DFT results

GaAlSTeSe [P1], biaxial ε∥ = -0.5%, (100) plane by rSCAN => calculated E_gap 2.33 eV
NaAcPb2S4 [Cccm] by HSE06 => calculated E_gap 2.12 eV
CaNbVO6 [P-1], ordering with P-1 symmetry, 33% of pairs unlike by HSE06 => calculated E_gap 4.42 eV
Co4Ga [I4/m], -2.4% biaxial strain in the (001) plane by LDA => calculated E_gap 0.00 eV
CoCu4Al5 [C2/m] by PBEsol => calculated E_gap 0.00 eV
dimorphite (As4S3), biaxial ε∥ = -1%, (001) plane by DD-r2SCANH (remark: doubtful: the cell may not be fully relaxed) => calculated E_gap 3.49 eV
Fe4Ag3Pt2 [Imm2] by r2SCAN => calculated E_gap 0.00 eV
C6FI2N3O6 [C2] by HSE06+D3 => calculated E_gap 3.14 eV
MoWO6 [P4mm], -1.6% uniaxial strain along [110] by HSE06@PBE => calculated E_gap 1.48 eV
C6H14Cl2N2O2Zn [P-1], external pressure of 3 GPa by vdW-DF-cx+U => calculated E_gap 4.08 eV
NiAs-type PdTe, +3.38% [1-100]/[0001] shear strain by HSE06 => calculated E_gap 0.00 eV; vs experimental value: unstrained PdTe (NiAs type, P63/mmc): band gap = 0 eV (a metal, no gap)
Y3GaSe2 [Immm], at 3 GPa by OFR2 => calculated E_gap 0.00 eV